When YPtIn5 (P4/mmm) is calculated with r2SCAN, the In 5p orbital occupancy per atom is 2.0 and the DOS-weighted average of E − E_F over occupied In 5p states is -3.64 eV. We ran r2SCAN on tetragonal Ru₅Si₄Zn (P4/mmm, no. 123) (remark: metallic, and in good metals electrons carry most of the heat) and found that its bulk-to-shear modulus ratio is 2.62, its longitudinal speed of sound is 6.40 km/s, its shear sound velocity is 3.22 km/s, its average elastic wave velocity v_m is 3.61 km/s, its Debye temperature is 463 K and its κ_min is 1.3 W/(m·K). We ran r2SCAN+U on tetragonal InMoO₆Sn (P4₂nm, no. 102) and found that its net magnetization is 0.0 μB per atom. When monoclinic SSc₆Se₂ (P2₁/c, no. 14) is calculated with r2SCAN, the bulk elastic modulus is 76 GPa. When SrSnSb (Cmcm) is calculated with r2SCAN+rVV10, the mean interband ε″ (800–2500 nm) is 11. We ran r2SCAN+rVV10 on monoclinic GeIrSe₄ (C2/m, no. 12) and found that its hyperbolic bandwidth is 0.00 eV and its mean interband ε″ (800–2500 nm) is 9.4. We ran r2SCAN+rVV10 on monoclinic Cu₂Ge₃Te₄ (C2/m, no. 12) and found that its Cu 3d orbital occupancy per atom is 9.8, its copper 3d band centre (filled states only, valence band top at zero) is -2.63 eV, its Ge 4s orbital occupancy per atom is 1.9, its germanium 4s band centre (filled states only, valence band top at zero) is -7.53 eV, its Ge 4p orbital occupancy per atom is 2.1 and its Te 5s orbital occupancy per atom is 1.8. We ran r2SCAN on Ta4NbMo3 (Pmmm) and found that its electronic density of states N(E_F) with SO coupling is 0.92 per eV per atom. When orthorhombic Ge₂HfZn₂ (Cmcm, no. 63) is calculated with r2SCAN, the reflectance (λ = 450 nm) is 60 %, the reflectance (λ = 550 nm) is 60 %, the reflectance (λ = 633 nm) is 59 % and the reflectance (λ = 650 nm) is 59 %. When monoclinic Ca₃EuI₂N₂ (Pm, no. 6) is calculated with r2SCAN, the conduction-band effective mass at 18° from the a axis is 0.55 mₑ, the electron m* (∥ b) is 0.65 mₑ and the electron effective mass m_e* at 18° from the (001) normal is 0.92 mₑ. When triclinic C₆H₁₁Cl₂N₃O₁₀ (P-1, no. 2) is calculated with r2SCAN+rVV10, the electron DOS mass m_de is 13 mₑ, the effective DOS N_c (T = 300 K) is 1.2e+21 cm^-3, the gap to the next-higher conduction band is 0.03 eV, the hole density-of-states effective mass is 21 mₑ, the effective DOS N_v (T = 300 K) is 2.4e+21 cm^-3 and the E(VB) − E(VB−1) is 0.00 eV. We ran r2SCAN+rVV10 on trigonal Br₆GePmTl (P312, no. 149) and found that its effective mass of electrons is 1.30 mₑ. We ran r2SCAN + spin-orbit coupling on monoclinic AgS₂Sb (C2/c, no. 15) and found that its spin splitting of the valence band is 0.00 meV, its VB spin-splitting coefficient α is 0.00 eV Å, its SOC-induced conduction-band spin splitting is 0.00 meV and its conduction-band spin-splitting constant α is 0.00 eV Å. We ran r2SCAN on rhombohedral Ge₂V₃W₃ (R32, no. 155) and found that its electronic density of states at the Fermi level N(E_F) is 0.38 per eV per atom. We ran r2SCAN+rVV10 on triclinic AuBr₈Te (P-1, no. 2) and found that its elastic stiffness C44 is 8.0 GPa, its elastic stiffness C55 is 4.5 GPa, its elastic stiffness C66 is 6.8 GPa, its elastic stiffness C14 is -1.1 GPa, its elastic stiffness C15 is -2.1 GPa and its elastic stiffness C16 is -1.0 GPa. When orthorhombic AgS₃TlU (Cmcm, no. 63) is calculated with r2SCAN+rVV10, the electron DOS mass m_de is 5.6 mₑ, the effective DOS N_c (T = 300 K) is 3.4e+20 cm^-3, the energy separation to the next conduction band of the same spin is 0.00 eV, the energy distance to the bottom of the conduction band of opposite spin is 0.64 eV, the m_h* is 3.0 mₑ and the hole density-of-states effective mass is 2.0 mₑ. We ran r2SCAN on orthorhombic BrNZn₂ (Pnma, no. 62) and found that its nearest-neighbour bond length d(Zn–N) is 1.86 Å and its nearest-neighbour bond length d(Zn–Br) is 2.59 Å. When monoclinic CuMgScTe₃ (P2₁/m, no. 11) is calculated with r2SCAN+rVV10 (remark: elastically unstable), the elastic stiffness C11 is 80.9 GPa, the elastic stiffness C12 is 25.8 GPa, the elastic stiffness C13 is 27.7 GPa, the elastic stiffness C22 is 111 GPa, the elastic stiffness C23 is 25.6 GPa and the elastic stiffness C33 is 91.4 GPa. When the 119Sn Mössbauer parameters of cubic O₇P₂Sn (Pa-3, no. 205) is calculated with r2SCAN, the chemical isomer shift of tin relative to SnO₂ or CaSnO₃ is -0.56 mm/s, the Sn quadrupole splitting is 0.11 mm/s, the principal EFG component V_zz at the Sn site is -1.33 ×10²¹ V/m² and the Sn-site field-gradient asymmetry parameter is 0.00. When monoclinic Co₂FeGa₄Mn (C2/m, no. 12) is calculated with r2SCAN, the product of resistivity and electron mean free path along the least favourable axis is 37.9 ×10⁻¹⁶ Ω m². We ran r2SCAN on orthorhombic N₄PuU₃ (Cmmm, no. 65) and found that its net magnetization is 0.4 μB per atom. We ran r2SCAN+rVV10 on monoclinic PtRuSb₆ (C2/m, no. 12) and found that its electronic density of states at the Fermi level N(E_F) is 0.003 per eV per atom. When tetragonal CuSn₆Sr (P4/mmm, no. 123) is calculated with r2SCAN, the average partial charge on strontium by Bader partitioning is 1.42 e, the average partial charge on copper by Bader partitioning is -0.21 e and the average partial charge on tin by Bader partitioning is -0.20 e. When triclinic C₄H₈CoO₇ (P-1, no. 2) is calculated with r2SCAN+U+rVV10, the CB effective mass m_n* within the layers is 3.5 mₑ, the electron DOS mass m_de is 4.3 mₑ, the effective DOS N_c (T = 300 K) is 2.2e+20 cm^-3, the energy separation to the next conduction band of the same spin is 0.32 eV, the energy distance to the bottom of the conduction band of opposite spin is 0.09 eV and the m_h* is 32 mₑ.